First-principles data

HfZrSiGe (space group Pm, #6) by PET-MAD-S 1.6 (machine-learned potential) => volume 18 Å^3/atom
Nb₃W₂Mo (space group P3m1, #156), +1.6% uniaxial strain along [11-20] by revPBE => density of states within about 0.2 eV of the Fermi energy 0.661 states/eV per atom
AlBNSb (space group P3m1, #156) by PBEsol => volume 14 Å^3/atom
SnGe7Se8 (space group Cm), +2% uniaxial strain along [100], other dimensions held by LDA => calculated band gap 0.8 eV
AlGa₂N₃ (space group Imm2, #44), +1% biaxial strain in the (001) plane by PBEsol => strain energy per atom 1.751 meV atom⁻¹, mean biaxial stress (tension positive) 2.523 GPa
RuFe₂Ni (space group P4/mmm, #123) by PBE => density of states within about 0.2 eV of the Fermi energy 1.697 states/eV per atom, spin polarization around the Fermi energy -24.12 %, highest spin moment of any atom 2.708 μB
ordered AlAs₀.₅Sb₀.₅ (space group P3m1, #156) by PBE0 => calculated band gap 1.5 eV
cobalt aluminate (CoAl₂O₄) (space group Fd3̄m, #227) by r²SCAN (remark: not the ground state) => volume 9 Å^3/atom
titanium (Ti) (space group P6/mmm, #191) by PBEsol => elastic-constant Debye temperature T_D 475.2 K; vs observed: Ti (α, P63/mmc): Debye temperature = 420 K (calorimetric)
RbZn₄As₃ (space group P4/mmm, #123), +1.5% biaxial strain in the (001) plane, other dimensions held by PBE => strain energy per atom 3.020 meV atom⁻¹, mean biaxial stress (tension positive) 1.314 GPa
ordered TiSi₀.₅Ge₁.₅ (space group Cm, #8), on the lattice of Sn2SiGe3 by PBE => density of states within about 0.2 eV of the Fermi energy 1.000 states/eV per atom
B2 VMn by AM05 (remark: doubtful) => density of states within about 0.2 eV of the Fermi energy 0.364 states/eV per atom
SrCaFe₂O₆ (space group P4/mmm, #123), -3% biaxial strain in the (100) plane by PBE => density of states within about 0.2 eV of the Fermi energy 0.229 states/eV per atom, spin polarization around the Fermi energy -33.40 %, highest spin moment of any atom 2.630 μB, mean biaxial stress (tension positive) -8.669 GPa
Co₂PtPd (space group Cmmm, #65), +2% uniaxial strain along [001], other dimensions held by PBE => density of states within about 0.2 eV of the Fermi energy 1.261 states/eV per atom, average v_F 2.959 10⁵ m/s, spin polarization around the Fermi energy -71.26 %, highest spin moment of any atom 1.932 μB, applied uniaxial stress (σ > 0 for tension) 6.751 GPa
aurivilliusite (Hg₂OI), +1.6% uniaxial strain along [100] by PET-MAD-S 1.6+D3(BJ) (machine-learned potential) => strain energy per atom 1.129 meV atom⁻¹, applied uniaxial stress (σ > 0 for tension) 0.912 GPa
Si₃H (space group P3̄m1, #164), -2% biaxial strain in the (0001) plane by rev-vdW-DF2 => cell length a 3.776 Å, length of lattice vector c 11.41 Å, mass density 2.010 g/cm³, average nearest-neighbour interatomic distance 1.915 Å, distance from silicon to the closest atom in its first coordination shell 1.504 Å, maximum distance from Si to its first-shell neighbors 2.367 Å
HfZr2TiS8 (space group I-42m) by PBE => calculated band gap 0.7 eV
AgS₄Br (space group I4₁/a, #88) by PBEsol => calculated band gap 0.0 eV
BiVTe₃, ultrathin sheet, on the lattice of BiSbTe3 by LDA => total magnetic moment per atom 0.4 μB/atom
Ba₂TiMnO₆ (space group Fm3̄m, #225) by SevenNet-l3i5 (machine-learned potential) (remark: not the ground state) => longitudinal acoustic velocity (polycrystalline average) 6.621 km/s, S-wave velocity of the polycrystalline material 3.852 km/s, elastic-constant Debye temperature T_D 542.9 K
NiAs-type BiPt (space group P6₃/mmc, #194) by PBE => density of states within about 0.2 eV of the Fermi energy 0.490 states/eV per atom
Ga2AsBi (space group P-4m2) by SevenNet-0 (machine-learned potential) (remark: without LO-TO splitting) => highest phonon wavenumber at q = 0 (without LO–TO splitting) 192 cm-1
AlGaNP (space group Pm, #6) by r²SCAN => volume 15 Å^3/atom
Au₂In₆Sn (space group P3̄m1, #164), P3m1 order with 33% unlike pairs by r²SCAN (remark: doubtful) => density of states within about 0.4 eV of the Fermi energy 0.321 states/eV per atom